DFT results

According to r2SCAN, CePaVO6 [P-31c] has a site moments (Ce) of 0.76 μB and a site moments (V) of 0.93 μB.

According to r2SCAN, orthorhombic Sr2Ni9Ga [Cmmm] has a site moments (Sr) of -0.03 μB.